molybdenum adatom on aluminum (111) by transition-state theory on PBEsol with r2SCAN+rVV10's prefactor (remark: the same calculation in r2SCAN+rVV10 missed its lab check on barriers; the search for paths was incomplete; a lower route may have been missed; functionals disagree on its spin; the prefactor is assumed, and may be tenfold off) → rate per path of exchange with a surface atom (25 °C) 1e+10 s⁻¹, rate per path of exchange with a surface atom (100 °C) 3.3e+10 s⁻¹, rate per path of exchange with a surface atom (250 °C) 1.2e+11 s⁻¹